Calculated properties

r²SCAN+rVV10, against HSE06's band edges predicts that oxygen in an interstitial position in Sb$_{2}$Te$_{3}$ in C2/m, monoclinic has an acceptor energy level E$_{A}$ measured from the top of the valence band of 0.24 eV and an ionization energy of the deepest defect level, measured from the nearer band edge of 0.24 eV.

a hydrogen-like model (on r²SCAN's band mass) gives nitrogen in an interstitial position in CuGaOS in P2$_{1}$/c, monoclinic (remark: a hydrogen-like estimate) an acceptor energy level E$_{A}$ measured from the top of the valence band of 0.13 eV.